{"compound": "Ta2AsP (010) surface", "space_group": "Imm2", "system": "8.5-Å-thick slab", "method": "DFT-PBE", "remark": "doubtful: it includes the strain energy of another functional's geometry", "γ_surf [J/m²]": 2.65}
{"compound": "ScInN2", "space_group": "C2/m", "system": "(100) surface, 4.8 Å film", "method": "DFT-PBEsol", "γ_surf [J/m²]": 2.26}
{"compound": "Zr6CN5 (010) surface", "space_group": "Cmmm", "system": "20.6-Å-thick slab", "method": "DFT-PBEsol", "γ_surf [J/m²]": 1.46}
{"compound": "L10 NiZn", "space_group": "P4/mmm", "system": "(110) surface, 11.5 Å film", "method": "DFT-PBE", "γ_surf [J/m²]": 1.59}